Simulation summary

An O atom (neighbours Ga at 1.82 Å (which has 4 O), Zn at 2.04 Å (4 O), In at 2.14 Å (6 O), Zn at 2.24 Å (4 O)) in InGaZnO4 quenched into the amorphous state at 3 K ps⁻¹ (defect-free, quenched sample 3, 1 eV broadening, energy scale calibrated to ZnO's measured peak) was studied in r2SCAN with half a core hole (remark: not checked against measurements; a learned potential made the glass), where its O K-edge absorption cross section at the 1st of 2 peaks equals 1.35 Mb and its oxygen K-edge photoabsorption cross section at peak 2 of 2 equals 0.64 Mb.